Formula  Symmetry  System  Functional  Result  experimental value
NbW8Mo  R3m  -  r2SCAN  density 17.17 g/cm³; energy above competing phases -6 meV/atom; cohesive energy 7.61 eV/atom; states at Fermi level 0.38 per eV per atom  -
baddeleyite-type niobium(V) oxynitride  P21/c  -  r2SCAN+rVV10  density 6.39 g/cm³; energy above competing phases -77 meV/atom; cohesive energy 6.86 eV/atom  -
Li2Fe2OSe3  Pc  -  r2SCAN  density 4.03 g/cm³; energy above competing phases 17 meV/atom; cohesive energy 3.92 eV/atom  -
BiCu3I6  P-31m  -  r2SCAN+rVV10  density 5.95 g/cm³; energy above competing phases 17 meV/atom; cohesive energy 2.67 eV/atom  -
CaBe2Ge2-type SrPd2Sb2  -  -  r2SCAN+rVV10  density 7.82 g/cm³; energy above competing phases -26 meV/atom; cohesive energy 4.11 eV/atom; states at Fermi level 0.41 per eV per atom  -
Pb2Bi2Te5  P-3m1  -  r2SCAN+rVV10  density 7.70 g/cm³; cohesive energy 2.95 eV/atom; states at Fermi level 0.07 per eV per atom  Pb2Bi2Te5 (Pb2Bi2Se5 type, P-3m1): density 8.1 g/cm³ (film, from lattice parameters, electron diffraction)
Ga4Si7Se4  C2  -  PBE  density 3.80 g/cm³; energy above competing phases 68 meV/atom; cohesive energy 3.77 eV/atom  -
Cs2KSb  F-43m  -  r2SCAN  density 3.95 g/cm³; energy above competing phases 19 meV/atom; cohesive energy 1.73 eV/atom  -
Sr3FeO5  Immm  -  r2SCAN+U+rVV10  density 5.21 g/cm³; energy above competing phases 89 meV/atom; states at Fermi level 0.29 per eV per atom  -
Ba3CuGe5  P-62m  -  r2SCAN+rVV10  density 5.84 g/cm³; cohesive energy 4.06 eV/atom; states at Fermi level 0.28 per eV per atom  -
NaB3O5 (sodium triborate)  Cc  nonmagnetic calculation  PBE  density 1.62 g/cm³; cohesive energy 6.28 eV/atom  (Na2O)0.25(B2O3)0.75 (alloy, amorphous): density 2.266 g/cm³ (annealed glass, batch composition, Archimedes in kerosene)
La2BrCl2  C2/m  -  r2SCAN+rVV10  density 4.51 g/cm³; energy above competing phases 38 meV/atom; cohesive energy 4.66 eV/atom  -
BaPbTi2O6  P4mm  -  r2SCAN  density 6.99 g/cm³; energy above competing phases 14 meV/atom; cohesive energy 6.09 eV/atom  -
hexagonal uranium(V,VI) oxide  -  -  r2SCAN  density 8.44 g/cm³; energy above competing phases -2 meV/atom; cohesive energy 6.99 eV/atom; states at Fermi level 0.52 per eV per atom  U3O8 (Amm2): density 8390 kg/m³
BaNi2Ge2  Pnma  -  r2SCAN+rVV10  density 6.60 g/cm³; energy above competing phases -28 meV/atom; cohesive energy 4.56 eV/atom; states at Fermi level 0.33 per eV per atom  -
Na2ZnGeSe4  I-4  -  r2SCAN+rVV10  density 4.04 g/cm³; energy above competing phases 20 meV/atom; cohesive energy 3.21 eV/atom  -